First-principles data

brookite TiO2(100) (Pbca, free-standing slab, 6 cation layers), orientation given for a 9.2 × 5.4 × 5.1 Å bulk cell, excess oxygen bound as peroxide, 1 O per 28 Å² cell on each surface / r2SCAN+rVV10 (remark: not checked against measurements) / surface stress component parallel to the 5.12 Å lattice vector (positive = tensile) -5.60 N/m / surface stress perpendicular to the 5.12 Å cell edge (tensile positive) -0.52 N/m / magnitude of the surface shear stress along the 5.12 Å cell edge 0.00 N/m
unsupported 6-cation-layer slab model of the (11-20) surface of α-Al2O3 (corundum, R-3c), indexed in a 4.8 × 4.8 × 13.0 Å basis, double-sided replacement of oxygen with NH, 2 per side per 36 Å² cell / r2SCAN+rVV10 (remark: not checked against measurements) / surface stress component parallel to the 5.12 Å lattice vector (positive = tensile) -0.80 N/m / surface stress perpendicular to the 5.12 Å cell edge (tensile positive) 1.35 N/m / magnitude of the surface shear stress along the 5.12 Å cell edge 1.37 N/m